Computed values

| formula | case | method | remark | reaction threshold energy from thermochemistry at 0 K [eV] |
|---|---|---|---|---|
| reaction WO$_{2}$(NH$_{2}$)$_{2}$(g) + e⁻ → WO$_{2}$(NH$_{2}$)⁻(g) + NH$_{2}$(g) | - | ωB97M-V//ωB97X-D3(BJ) | not checked against measurements | 2.41 |
| CaBr⁺ + Br + 2e⁻ channel in electron ionization of gaseous CaBr$_{2}$ | - | B2GP-PLYP-D3(BJ)//ωB97X-D3(BJ) | not checked against measurements | 10.29 |
| gas-phase ion-pair formation e⁻ + MoMeCl3 → MoCl3⁻ + CH3⁺ + e⁻ | - | CCSD(T)//ωB97X-D3(BJ) | not checked against measurements | 9.57 |
| gas-phase dissociative electron attachment e⁻ + Rh(OMe)2 → Rh(OMe)⁻ + OCH3 | - | PBE0-D3(BJ)//ωB97X-D3(BJ) | not checked against measurements; a ground state's spin is unsure | 1.98 |
| the gas-phase dissociative ionization e⁻ + PGMEA → CH3OCH2C(CH3)OC(O)CH3⁺ + H + 2 e⁻ | parent molecule: 1-methoxy-2-propyl acetate | r2SCAN-D4//ωB97X-D3(BJ) | - | 10.14 |
| MoO$_{2}$Br⁺ + Br + 2e⁻ channel in electron ionization of gaseous MoO$_{2}$Br$_{2}$ | - | r2SCAN-D4//ωB97X-D3(BJ) | not checked against measurements | 12.87 |
| gas-phase dissociative ionization e⁻ + Fe(CO)3(NMe3) → Fe(CO)2(NMe3) + CO⁺ + 2 e⁻ | - | B2GP-PLYP-D3(BJ)//ωB97X-D3(BJ) | not checked against measurements; spin-contaminated | 16.02 |
| MoH$_{2}$F$_{2}$⁻ formation by electron attachment to gas-phase MoH$_{2}$F$_{3}$ with loss of a neutral fluorine atom | - | B2GP-PLYP-D3(BJ)//ωB97X-D3(BJ) | not checked against measurements; a ground state's spin is unsure | 2.98 |
| the gas-phase ion-pair formation e⁻ + BMe2I → BMeI⁺ + CH3⁻ + e⁻ | - | B2GP-PLYP-D3(BJ)//ωB97X-D3(BJ) | not checked against measurements | 10.85 |
| gas-phase electron-impact dissociative ionization C$_{2}$F$_{5}$COF + e⁻ → F⁺ + CF$_{3}$CF$_{2}$CO + 2e⁻ | parent molecule: pentafluoropropionyl fluoride | r2SCAN-D4//ωB97X-D3(BJ) | - | 22.54 |
| SnH$_{2}$⁻ formation by electron attachment to gas-phase SnH$_{3}$ with loss of a neutral hydrogen atom | - | PBE0-D3(BJ)//ωB97X-D3(BJ) | not checked against measurements | 0.80 |
| TaH$_{2}$⁻ formation by electron attachment to gas-phase TaH$_{3}$ with loss of a neutral hydrogen atom | - | PBE0-D3(BJ)//ωB97X-D3(BJ) | not checked against measurements; a ground state's spin is unsure | 2.26 |
| AsF⁺ + Br + 2e⁻ channel in electron ionization of gaseous AsFBr | - | B2GP-PLYP-D3(BJ)//ωB97X-D3(BJ) | not checked against measurements | 11.98 |
| the gas-phase ion-pair formation e⁻ + SeH(iPr) → SeH⁻ + iPr⁺ + e⁻ | - | B2GP-PLYP-D3(BJ)//ωB97X-D3(BJ) | not checked against measurements | 7.79 |
| the gas-phase dissociative ionization e⁻ + GeOI → GeI⁺ + O + 2 e⁻ | - | ωB97M-V//ωB97X-D3(BJ) | not checked against measurements | 11.25 |
| gas-phase dissociative electron attachment e⁻ + PH2(NHtBu) → PH(NHtBu) + H⁻ | - | ωB97M-V//ωB97X-D3(BJ) | not checked against measurements | 2.42 |
| gas-phase dissociative ionization e⁻ + RuMeCl3 → RuMeCl2⁺ + Cl + 2 e⁻ | - | CCSD(T)//ωB97X-D3(BJ) | not checked against measurements; some of this molecule's thresholds have a large triples correction; a ground state's spin is unsure | 11.68 |
| gas-phase dissociative electron attachment e⁻ + Hguan → CH3CHNC(N(CH3)2)NHCH(CH3)2⁻ + CH3 | parent molecule: N,N'-diisopropyl-N'',N''-dimethylguanidine | r2SCAN-D4//ωB97X-D3(BJ) | not checked against measurements | 2.87 |
| gas-phase ion-pair process e⁻ + SiCl$_{2}$(OH)$_{2}$ → SiCl$_{2}$(OH)⁺ + OH⁻ + e⁻ | - | ωB97M-V//ωB97X-D3(BJ) | not checked against measurements | 11.38 |
| gas-phase dissociative ionization e⁻ + InMeBr → InMe + Br⁺ + 2 e⁻ | - | CCSD(T)//ωB97X-D3(BJ) | not checked against measurements | 13.85 |
| the gas-phase dissociative ionization e⁻ + CoI(CO)2 → CoI(CO) + CO⁺ + 2 e⁻ | - | B2GP-PLYP-D3(BJ)//ωB97X-D3(BJ) | not checked against measurements | 15.02 |
| loss of F⁻ from SiHF$_{2}$Cl on gas-phase electron attachment to leave neutral SiHFCl | - | PBE0-D3(BJ)//ωB97X-D3(BJ) | not checked against measurements | 3.33 |
| the gas-phase dissociative electron attachment e⁻ + WFCl4 → WFCl3⁻ + Cl | - | ωB97M-V//ωB97X-D3(BJ) | not checked against measurements | 0.65 |
| gas-phase dissociative electron attachment e⁻ + Al(tBu)Cl2 → AlCl2 + tBu⁻ | - | ωB97M-V//ωB97X-D3(BJ) | not checked against measurements | 3.23 |
| gas-phase dissociative ionization e⁻ + dioxane → C4H7O2 (SMILES [CH]1COCCO1) + H⁺ + 2 e⁻ | parent molecule: 1,4-dioxane | CCSD(T)//ωB97X-D3(BJ) | - | 17.72 |
| gas-phase electron-impact dissociative ionization CHF$_{2}$ + e⁻ → H⁺ + CF$_{2}$ + 2e⁻ | - | B2GP-PLYP-D3(BJ)//ωB97X-D3(BJ) | not checked against measurements | 16.35 |
| the gas-phase dissociative ionization e⁻ + YI2(OH) → YI2 + OH⁺ + 2 e⁻ | - | r2SCAN-D4//ωB97X-D3(BJ) | not checked against measurements | 18.55 |
| gas-phase dissociative ionization e⁻ + AcOEt → CH3CH2OCO⁺ + CH3 + 2 e⁻ | parent molecule: ethyl acetate | PBE0-D3(BJ)//ωB97X-D3(BJ) | - | 10.99 |
| gas-phase dissociative ionization e⁻ + BCl2(NMe3) → BCl2⁺ + NMe3 + 2 e⁻ | - | CCSD(T)//ωB97X-D3(BJ) | not checked against measurements | 8.86 |
| gas-phase electron-impact dissociative ionization InBr$_{3}$ + e⁻ → Br⁺ + InBr$_{2}$ + 2e⁻ | - | ωB97M-V//ωB97X-D3(BJ) | not checked against measurements | 14.81 |
| the gas-phase dissociative ionization e⁻ + AlH(NH2) → Al(NH2) + H⁺ + 2 e⁻ | - | PBE0-D3(BJ)//ωB97X-D3(BJ) | not checked against measurements | 15.43 |
| gas-phase dissociative electron attachment e⁻ + GaCl2(dmp) → GaCl(dmp) + Cl⁻ | dmp: 3-dimethylaminopropyl | ωB97M-V//ωB97X-D3(BJ) | not checked against measurements | 1.11 |